Calculated properties

compound	space group	case	method	remark	result
Nb2AsP	Imm2	+1% uniaxial strain along [100]	TPSS	doubtful	D(E) averaged from about 0.2 eV below to about 0.2 eV above EF 0.174 states/eV per atom
B2 CdAu	-	-	r2SCAN	-	D(E) averaged from about 0.2 eV below to about 0.2 eV above EF 0.242 states/eV per atom; average band velocity magnitude at EF 15.89 10⁵ m/s
ScInAl2As4	P4/mmm, #123	-	r2SCAN	-	D(E) averaged from about 0.2 eV below to about 0.2 eV above EF 0.279 states/eV per atom
Ni3Cu3Sn2	Pm, #6	under uniaxial strain of +2% in the [100] direction	PBEsol	-	D(E) averaged from about 0.2 eV below to about 0.2 eV above EF 0.507 states/eV per atom; strain energy per atom 1.769 meV/atom; uniaxial stress σ (positive in tension) 2.140 GPa
PdNi3	Fm-3m	-	PBE	-	D(E) averaged from about 0.2 eV below to about 0.2 eV above EF 1.535 states/eV per atom; average band velocity magnitude at EF 2.450 10⁵ m/s; spin polarization around the Fermi energy -67.12 %; max. atomic spin moment ms 0.668 μ_B
K2CuFeCl6	P4/mmm, #123	-	AM05	-	D(E) averaged from about 0.2 eV below to about 0.2 eV above EF 0.539 states/eV per atom; spin polarization around the Fermi energy -52.94 %; max. atomic spin moment ms 3.578 μ_B
WAsBr	-	2D slab, biaxial in-plane strain ε = +0.5%	r2SCAN	doubtful	D(E) averaged from about 0.2 eV below to about 0.2 eV above EF 0.191 states/eV per atom
WCo3PtNi3	P-4m2	+2% uniaxial strain along [110]	PBEsol	-	D(E) averaged from about 0.2 eV below to about 0.2 eV above EF 1.099 states/eV per atom; spin polarization around the Fermi energy -43.62 %; max. atomic spin moment ms 0.931 μ_B; strain energy per atom 4.709 meV/atom; uniaxial stress σ (positive in tension) 6.464 GPa